Calculated properties

| formula | space group | case | method | remark | energy of formation [eV] |
|---|---|---|---|---|---|
| Ga2BN3 | Imm2 | neutral N vacancy (V_N) (next to 1 B), supercell size: 30 atoms, reference: pure elements | DFT (PBEsol) | - | 3.6 |
| Cu2Si | P-62m | neutral Cu antisite on the Si site (Cu_Si) (site 1 of 2), 27-atom supercell, Cu-rich conditions | DFT-LDA | doubtful: it includes the strain energy of another functional's geometry | -0.4 |
| SbP | R3m | neutral P vacancy, 32-atom cell, Sb-rich | rVV10 | doubtful | 1.5 |
| Mo4Hf2CN5 | C2 | neutral Mo antisite on the Hf site (Mo_Hf), supercell size: 36 atoms, reference: pure elements | PET-MAD-S 1.6 (machine-learned potential) | - | 2.1 |
| Sn4S3SeTe4 | Cm | neutral Se vacancy (V_Se), supercell size: 48 atoms, reference: pure elements | r2SCAN meta-GGA | doubtful | 0.9 |
| Ca2Pt6Si3 | P31m | neutral Pt vacancy (10-fold site), 33-atom cell, from the pure elements | DFT (PBEsol) | - | 1.6 |
| CuRuSrO5 | C2/c | neutral Sr vacancy (V_Sr), supercell size: 32 atoms, reference: pure elements | optPBE-vdW | doubtful: it includes the strain energy of another functional's geometry | 7.7 |
| Zn8CdMgTe10 | P1 | neutral Te vacancy (V_Te) (site 9 of 10), supercell size: 40 atoms, reference: pure elements | DFT (PBEsol) | - | 3.0 |
| InPd2O4 | I41/a | neutral Pd vacancy (V_Pd), supercell size: 28 atoms, reference: pure elements | r2SCAN meta-GGA | - | 4.5 |
| CsB3H8 | Cmcm | neutral B vacancy (V_B) (3-fold site), supercell size: 72 atoms, reference: pure elements | DFT (PBEsol) | doubtful: a label or description may not fit the structure that was computed | 2.6 |
| Cu5Na8O10 | Cm | neutral Na vacancy (V_Na) (site 4 of 5), supercell size: 46 atoms, reference: pure elements | DFT (PBEsol) | - | 1.5 |
| Zn3CdS3Se | Cm | neutral S antisite on the Se site (S_Se), supercell size: 32 atoms, reference: pure elements | DFT (PBEsol) | - | -0.2 |
| MgLiCsS2 | C2/m | neutral Cs vacancy (V_Cs), supercell size: 30 atoms, reference: pure elements | MACE-MPA-0 (machine-learned potential) | - | 2.1 |
| Zn3HgS3Te | R3m | neutral Zn vacancy (V_Zn) (site 2 of 3), supercell size: 32 atoms, reference: pure elements | DFT (PBEsol) | doubtful | 1.3 |
| RhSrO6I | P312 | neutral native Rh interstitial (Rh_i), supercell size: 27 atoms, reference: pure elements | SevenNet-0+D3(BJ) (machine-learned potential) | - | 1.6 |
| NiMoF6 | R-3 | neutral Cu interstitial, 32-atom cell, from the pure elements | AM05 | doubtful: it includes the strain energy of another functional's geometry | 2.5 |